Calculated properties

NaAg4Br5 (C2/m) / revTPSS (remark: doubtful: it includes the strain energy of another functional's geometry) / enthalpy of formation -0.54 eV/atom
hafnium tungsten nitride HfWN2 (No. 174) / MS2 (remark: doubtful: it includes the strain energy of another functional's geometry) / enthalpy of formation -1.12 eV/atom
Ni4GeS8 (No. 216) / PET-OMat-S (machine-learned potential) / enthalpy of formation -0.23 eV/atom
ZnHgS2 (R-3m) / MACE-MPA-0 (machine-learned potential) / enthalpy of formation -0.20 eV/atom
lanthanum manganese boride La2Mn5B2 (No. 166) / PBE / enthalpy of formation -0.05 eV/atom
ordered MoSe0.5Te1.5 (No. 156) / r2SCAN (remark: doubtful: it includes the strain energy of another functional's geometry) / enthalpy of formation -0.39 eV/atom
niobium nitride Nb4N5 (No. 87) / PBEsol / enthalpy of formation -1.27 eV/atom
AuZnGa4 (Pmn21) / PBE+D4 (remark: doubtful: it includes the strain energy of another functional's geometry) / enthalpy of formation -0.08 eV/atom
copper antimony ditelluride (No. 166) / SevenNet-0 (machine-learned potential) / enthalpy of formation -0.05 eV/atom
phenacite-type germanium nitride, initially P63/m / PBEsol / enthalpy of formation -0.19 eV/atom [observed: Ge3N4 (phase not stated): formation enthalpy -15.7 kcal/mol (298 K)]
lanthanum cobalt arsenide LaCo3As3 (No. 194) / PBE / enthalpy of formation -0.39 eV/atom
hafnium zirconium tungsten carbide Hf2ZrWC4 (No. 12) / vdW-DF-C09 (remark: doubtful: it includes the strain energy of another functional's geometry) / enthalpy of formation -0.81 eV/atom
scandium yttrium aluminum oxide Sc2YAlO6 (No. 146) / PBE / enthalpy of formation -3.36 eV/atom
sodium lanthanum hafnium oxide NaLaHf2O6 (No. 44) / PBEsol / enthalpy of formation -3.38 eV/atom
ScTaSbP (P-6m2), P-6m2 order with 35% unlike pairs / MACE-MPA-0 (machine-learned potential) / enthalpy of formation -0.81 eV/atom
ordered Ba0.5Sr0.5TiO3 (No. 225) / PBE / enthalpy of formation -3.14 eV/atom